compound; symmetry; case; theory; result; observed
hexagonal Mg₂Cu; P6₂22, No. 180; -; DFT-r2SCAN; "elastic shear modulus 31 GPa; modulus of elasticity in tension 80 GPa"; -
monoclinic CuHg₂Cd₈MoTe₈Se₄; Cm, No. 8; -; r2SCANh; "site magnetic moment (max.) 2.05 μ_B; saturation magnetisation μ_0M_s 0.05 T"; -
cubic In₂S₃ (indium sulfide); Ia3̄, No. 206; -; r2SCAN+rVV10; formation energy per atom -0.72 eV/atom; In2S3 (SOL-A): formation enthalpy -85 kcal/mol (298 K)
tetragonal LiMoPd₃; I4mm, No. 107; -; DFT-r2SCAN; "elastic shear modulus 62 GPa; modulus of elasticity in tension 158 GPa"; -
orthorhombic CdS₂; Pnnm, No. 58; start: r²SCAN; GW (G₀W₀@r2SCAN); calculated energy band gap 1.93 eV; -
tetragonal MgPd₂Ga; I4/mmm, No. 139; -; DFT-r2SCAN; formation energy per atom -0.71 eV/atom; -
orthorhombic La₂ThSiTe₃; P2₁2₁2₁, No. 19; -; r2SCAN+rVV10; bulk modulus B_0 65 GPa; -
tetragonal Na₂Li₂Ru₇Ga₂Al₆; I4/mmm, No. 139; -; r2SCAN+rVV10; "theoretical density 6.08 g/cm^3; formation energy with respect to competing phases 40 meV/atom; cohesive energy 4.75 eV/atom; total DOS at the Fermi energy 0.62 per eV per atom"; -
tetragonal BaAl₃Si; P4/nmm, No. 129; -; DFT-r2SCAN; magnetic moment per atom 0.00 Bohr magnetons per atom; -
monoclinic ReCo₂Ni₂; C2/m, No. 12; -; DFT-r2SCAN; magnetic moment per atom 0.00 Bohr magnetons per atom; -
orthorhombic SiC (silicon carbide); Pmc2₁, No. 26; -; DFT-r2SCAN; bulk modulus B_0 223 GPa; SiC (phase not stated): bulk modulus 210 GPa (polycrystal, 298 K)
Na2CuVSe4; C2; -; DD-r2SCANH with spin-orbit coupling; calculated energy band gap 1.95 eV; -